Simulation summary

Formula, Symmetry, Functional, Formation enthalpy [eV per atom]
RbGaSn3, No. 107, r2SCAN+rVV10, -0.17
Sr3Ga2P4, No. 15, r2SCAN, -1.05
KAgSe, No. 129, HSE06, -0.78
CaMn2Bi2, No. 164, r2SCAN, -0.42
Nb3Mo7, No. 12, r2SCAN, -0.10
Nb3WMo, C2/m, r2SCAN+rVV10, -0.08
NbMo2, No. 69, r2SCAN, -0.07
Y2FeCrO6, P21/c, r2SCAN+U, -3.04
NbPd6Ag, No. 123, r2SCAN, -0.27
ZnPd3P16F48, F-43m, r2SCAN+rVV10, -2.38
La8Ti8Sb7PO48, No. 149, HSE06, -2.73
Nb4B3C2, No. 63, r2SCAN, -0.76